Crystal  Symmetry  System  Method  Remark  Result
BaCa4Cd  P4/mmm, No. 123  (001) plane strained biaxially by -1.5%  DFT (PBEsol)  -  density of states within about 0.2 eV of the Fermi energy 1.233 states/eV per atom; mean in-plane stress (negative in compression) -0.409 GPa
A15 Mo3Ga  -  -  r2SCAN meta-GGA  -  density of states within about 0.2 eV of the Fermi energy 0.430 states/eV per atom
NiS2  Pnnm, No. 58  -  OFR2  -  density of states within about 0.2 eV of the Fermi energy 0.759 states/eV per atom
V2IrC  R3m, No. 160  uniaxially strained by +0.5% along [11-20]  HSE06 hybrid DFT  -  density of states within about 0.2 eV of the Fermi energy 0.245 states/eV per atom; Fermi velocity averaged over the Fermi surface 5.037 10⁵ m/s; ΔE vs. the undeformed cell 0.414 meV atom⁻¹; longitudinal stress in uniaxial tension (+) or compression (−) 2.369 GPa
TiMoRu3Co3  P4mm, No. 99  -  revTPSS  -  density of states within about 0.2 eV of the Fermi energy 1.115 states/eV per atom
Sc2PdAg  Fm-3m, No. 225  -  vdW-DF2  -  density of states within about 0.2 eV of the Fermi energy 0.920 states/eV per atom; Fermi velocity averaged over the Fermi surface 4.042 10⁵ m/s
TaGe2  P6222  -  DFT-LDA  -  density of states within about 0.2 eV of the Fermi energy 0.368 states/eV per atom
NbIrIn  P-62m  -  DFT (PBEsol)  -  density of states within about 0.2 eV of the Fermi energy 0.421 states/eV per atom; G_H 91.75 GPa; VRH Young's modulus 240.1 GPa; c11 354.7 GPa; c12 182.0 GPa; c13 124.2 GPa
TaWMoN3  R3, No. 146  -  HISS+SOC  -  density of states within about 0.2 eV of the Fermi energy 0.382 states/eV per atom
ZrWSe2Te2  P-6m2  -  rVV10  doubtful  density of states within about 0.2 eV of the Fermi energy 0.730 states/eV per atom
V5Cu  Cmmm, No. 65  -  rev-vdW-DF2  -  density of states within about 0.2 eV of the Fermi energy 1.199 states/eV per atom
La2CuGaAl6  P4mm, No. 99  -  HISS  doubtful  density of states within about 0.2 eV of the Fermi energy 0.289 states/eV per atom
Ti6ZnSn  Pm-3, No. 200  -  rVV10  -  density of states within about 0.2 eV of the Fermi energy 1.274 states/eV per atom
KZn4Sb3  P4/mmm, No. 123  -  MS0  -  density of states within about 0.2 eV of the Fermi energy 0.111 states/eV per atom
Ir2Ni  P-3m1, No. 164  uniaxially strained by +1% along [11-20]  DFT-LDA  -  density of states within about 0.2 eV of the Fermi energy 1.330 states/eV per atom; Fermi velocity averaged over the Fermi surface 3.859 10⁵ m/s; largest atomic spin magnetic moment 0.000 Bohr magnetons
Cu3Sn  I4/mmm, No. 139  in the Cu3Ge lattice  r2SCAN+SOC  -  density of states within about 0.2 eV of the Fermi energy 0.193 states/eV per atom; Fermi velocity averaged over the Fermi surface 11.22 10⁵ m/s
V3Ag  Cmmm, No. 65  in the V3Zn lattice  MS-B86bl  -  density of states within about 0.2 eV of the Fermi energy 0.891 states/eV per atom; Fermi velocity averaged over the Fermi surface 3.245 10⁵ m/s
Ga2AlAs2Sb5  R3m, No. 160  -  DFT (PBEsol)  -  density of states within about 0.2 eV of the Fermi energy 0.140 states/eV per atom
Hg5S4Se  I4/mmm, No. 139  -  HSE06 hybrid DFT  -  density of states within about 0.2 eV of the Fermi energy 0.259 states/eV per atom
Sr2InSi  Amm2, No. 38  -  WC  -  density of states within about 0.2 eV of the Fermi energy 0.379 states/eV per atom; Fermi velocity averaged over the Fermi surface 3.596 10⁵ m/s
PtAuAgIn  P4_2/mmc, No. 131  -  DFT (PBEsol)  -  density of states within about 0.2 eV of the Fermi energy 0.355 states/eV per atom
ZrAgGa2  P4/mmm, No. 123  (001) plane strained biaxially by +3%  HSE06 hybrid DFT  -  density of states within about 0.2 eV of the Fermi energy 0.299 states/eV per atom; Fermi velocity averaged over the Fermi surface 7.762 10⁵ m/s; mean in-plane stress (negative in compression) 4.088 GPa
TaWNbRu  F-43m, No. 216  -  DFT-LDA  -  density of states within about 0.2 eV of the Fermi energy 0.574 states/eV per atom; G_H 123.3 GPa; VRH Young's modulus 321.9 GPa; c11 481.9 GPa; c12 171.9 GPa; c44 105.8 GPa
WPt5Al4  P4/mmm, No. 123  -  HSE06 hybrid DFT  -  density of states within about 0.2 eV of the Fermi energy 0.356 states/eV per atom